First-principles data

Q: What does HSE06 give for RbPdAlF6 (Pnma, No. 62)?
A: The theoretical energy band gap is 3.7 eV.

Task: estimate the HSE06 result for Ag2SbAsSe4 (Imma).
Answer: theoretical Eg^SOC 0.00 eV

Q: What does r²SCAN+U give for BaLu2CoO5 (Pnma, No. 62)?
A: The average Ba Bader charge is 1.53 e, the average Lu Bader charge is 2.16 e, the average Co Bader charge is 1.26 e and the average O Bader charge is -1.42 e.

Q: What does r²SCAN+rVV10 give for Y5Bi4Te (I4/m, No. 87)?
A: The Vzz at the Bi nucleus is -2.85 ×10²¹ V/m², the Bi-site field-gradient asymmetry parameter is 0.26, the modulus of the bismuth nuclear quadrupole coupling e²Qq/h is 29.1 MHz, the highest zero-field quadrupole resonance frequency of the Bi nuclei is 4.82 MHz, the Vzz at the Te nucleus is -0.56 ×10²¹ V/m² and the Te-site field-gradient asymmetry parameter is 0.00.

Task: estimate the r2SCAN result for YZrPt2 (P2_1/m, No. 11).
Answer: 11 component of the elastic stiffness tensor in Voigt notation 182 GPa, 12 component of the elastic stiffness tensor in Voigt notation 139 GPa, 13 component of the elastic stiffness tensor in Voigt notation 117 GPa, 22 component of the elastic stiffness tensor in Voigt notation 189 GPa, 23 component of the elastic stiffness tensor in Voigt notation 102 GPa and 33 component of the elastic stiffness tensor in Voigt notation 157 GPa

Q: What does r²SCAN+rVV10 give for LaCuSb2 (P4/nmm, No. 129)?
A: The imaginary part of the interband dielectric function at 0.5 eV is 21, the imaginary part of the interband dielectric function at 0.75 eV is 23, the imaginary part of the interband dielectric function at 1 eV is 12, the imaginary part of the interband dielectric function at 1.25 eV is 9.7, the imaginary part of the interband dielectric function at 1.5 eV is 13 and the imaginary part of the interband dielectric function at 2 eV is 14.

Task: estimate the r²SCAN+rVV10 shifted to the HSE06 gap result for orthorhombic C2Cl6.
Answer: photon energy hν at the 1 per micron onset of direct absorption 6.45 eV, theoretical onset–gap separation (E_onset − E_gap) 0.40 eV, photon energy hν at the 10 per micron onset of direct absorption 6.73 eV, direct-transition absorption coefficient α(589 nm) 0.00 per μm and limiting efficiency of a 0.5-micrometre-thick solar cell based on the direct absorption spectrum 0.0 %

Task: estimate the r2SCAN result for WCrRh6 (P-6m2, No. 187).
Answer: bare plasma frequency ωpl 4.07 eV, rms electron group velocity at EF 3.26 ×10⁵ m/s, bulk resistivity × electron mean free path 10.5 ×10⁻¹⁶ Ω m², smallest principal plasma frequency 3.58 eV, largest intraband plasma frequency 4.30 eV and electrical resistivity times electron mean free path (ρ·λ) for transport along the best axis 9.79 ×10⁻¹⁶ Ω m²

Task: estimate the r2SCAN result for Ti5In3 (Cmmm).
Answer: total magnetic moment per atom 0.7 Bohr magnetons per atom

Q: What does r2SCAN give for KThP3O10 (P2_12_12_1, No. 19)?
A: The shortest P–O bond length is 1.50 Å, the shortest Th–O bond length is 2.36 Å and the shortest K–O bond length is 2.82 Å.

Task: estimate the r2SCAN result for Sc4PdSnO (Cmcm, No. 63).
Answer: shortest Sc–O bond length 2.16 Å, shortest Sc–Pd bond length 2.61 Å and shortest Sc–Sn bond length 2.86 Å

Q: What does r²SCAN+rVV10 give for CsAgHgSe2 (Cmme, No. 67)?
A: The Se 4p PDOS per atom integrated over occupied states is 5.0 and the VBM-referenced center of mass of the occupied Se 4p partial DOS is -2.06 eV.

Q: What does r2SCAN give for KCdAsO4 (R-3, No. 148)?
A: The 11 component of the elastic stiffness tensor in Voigt notation is 96.3 GPa, the 12 component of the elastic stiffness tensor in Voigt notation is 45.5 GPa, the 13 component of the elastic stiffness tensor in Voigt notation is 36.1 GPa, the 33 component of the elastic stiffness tensor in Voigt notation is 107 GPa, the 44 component of the elastic stiffness tensor in Voigt notation is 15.4 GPa and the 14 component of the elastic stiffness tensor in Voigt notation is 2.7 GPa.

Task: estimate the r²SCAN+rVV10 result for Cs2BaNp2S7 (I4/mmm, No. 139).
Answer: cell volume per atom 31 Å³ per atom

Task: estimate the r2SCAN result for La12Co7Al (R-3, No. 148).
Answer: 11 component of the elastic stiffness tensor in Voigt notation 46.1 GPa, 12 component of the elastic stiffness tensor in Voigt notation 18.8 GPa, 13 component of the elastic stiffness tensor in Voigt notation 15.4 GPa, 33 component of the elastic stiffness tensor in Voigt notation 58.1 GPa, 44 component of the elastic stiffness tensor in Voigt notation 10.5 GPa and 14 component of the elastic stiffness tensor in Voigt notation -4.7 GPa

Q: What does r2SCAN give for SrGaGe (P-6m2, No. 187)?
A: The cell volume per atom is 25 Å³ per atom.

Q: What does r2SCAN give for CaIr2Sb2 (P4/nmm)?
A: The average Ca Bader charge is 1.45 e, the average Ir Bader charge is -1.12 e and the average Sb Bader charge is 0.40 e.

Q: What does r²SCAN+rVV10 shifted to the HSE06 gap give for NiS2 (R-3m, No. 166)?
A: The theoretical onset–gap separation (E_onset − E_gap) is 0.50 eV, the photon energy hν at the 10 per micron onset of direct absorption is 1.14 eV, the direct-transition absorption coefficient α(589 nm) is 64 per μm and the limiting efficiency of a 0.5-micrometre-thick solar cell based on the direct absorption spectrum is 11.6 %.

Q: What does HSE06 give for Cs3Tb3NpS8 (R-3m) (remark: 4f levels left out)?
A: The theoretical smallest direct gap is 2.92 eV.

Q: What does r2SCAN give for VPd5Au2 (Pbam, No. 55)?
A: The total magnetic moment per atom is 0.2 Bohr magnetons per atom.

Q: What does r²SCAN+U give for kieserite-type CoSeO4·H2O?
A: The Co 3d PDOS per atom integrated over occupied states is 7.2, the VBM-referenced center of mass of the occupied Co 3d partial DOS is -2.15 eV, the H 1s PDOS per atom integrated over occupied states is 0.4, the VBM-referenced center of mass of the occupied H 1s partial DOS is -7.77 eV, the Se 4p PDOS per atom integrated over occupied states is 1.4 and the VBM-referenced center of mass of the occupied Se 4p partial DOS is -6.11 eV.

Q: What does r2SCAN give for Ca2PdPt3Sb4 (P-4m2, No. 115)?
A: The Vzz at the Ca nucleus is 0.50 ×10²¹ V/m², the Ca-site field-gradient asymmetry parameter is 0.46, the modulus of the calcium nuclear quadrupole coupling e²Qq/h is 0.497 MHz and the highest zero-field quadrupole resonance frequency of the Ca nuclei is 0.104 MHz.

Task: estimate the r2SCAN result for Pd14ZnAs (Amm2, No. 38).
Answer: cell volume per atom 15 Å³ per atom

Task: estimate the HSE06 result for HfSe2Cl12 (Fdd2, No. 43).
Answer: theoretical smallest direct gap 4.13 eV, theoretical Eg^SOC 4.02 eV and theoretical min. direct gap (incl. SOC) 4.06 eV

Task: estimate the r2SCAN result for ZrTi2Pd3 (P4/mmm, No. 123).
Answer: largest sphere-integrated spin magnetisation 0.65 μ_B

Task: estimate the r²SCAN+rVV10 result for SrTbAuTe3 (Cmcm, No. 63).
Answer: effective hole mass parallel to a 0.18 m_0, m*h,∥c 0.76 m_0 and effective hole mass parallel to b 1.1 m_0

Q: What does HSE06 give for InSe2 (Cmcm, No. 63)?
A: The theoretical Eg^SOC is 0.00 eV.

Q: What does r2SCAN give for FeSi4As4 (P1, No. 1)?
A: The electron effective mass me* at 16° to [101] is 0.30 m_0, the electron effective mass me* at 10° to [11−1] is 0.86 m_0 and the electron effective mass me* at 11° to [1−10] is 2.4 m_0.

Q: What does r2SCAN give for CaY2ZrO6 (R3)?
A: The bandgap pressure coefficient αP is 9.7 meV/GPa, the theoretical derivative of the band gap with respect to ln V is -1.32 eV and the incompressibility K is 136 GPa.

Task: estimate the r²SCAN+U shifted to the HSE06 gap result for CsBe2VF8 (R-3).
Answer: long-wavelength refractive index 1.42, ε∞ 2.01, refractive index n (λ = 589 nm) 1.43, birefringence in the long-wavelength limit 0.001, optical birefringence at 589 nm 0.001 and Abbe number 84

Task: estimate the r2SCAN result for Zn2GaAl6 (C2/m, No. 12).
Answer: cell volume per atom 16 Å³ per atom

Q: What does r2SCAN give for Pd8Zn2Si (Immm, No. 71)?
A: The average volume of palladium atoms by Bader partitioning is 16.3 Å^3, the average volume of zinc atoms by Bader partitioning is 11.3 Å^3 and the average volume of silicon atoms by Bader partitioning is 9.5 Å^3.